Simulation summary

cuprous oxide in #224, negative charge carriers (e⁻) by HSE06 + spin-orbit coupling → absolute Seebeck coefficient S(T = 900 K) at doping level N = 1e+18 cm⁻³ -620 μV/K, absolute Seebeck coefficient S(T = 900 K) at doping level N = 1e+19 cm⁻³ -423 μV/K, absolute Seebeck coefficient S(T = 900 K) at doping level N = 1e+20 cm⁻³ -231 μV/K, absolute Seebeck coefficient S(T = 900 K) at doping level N = 1e+21 cm⁻³ -92 μV/K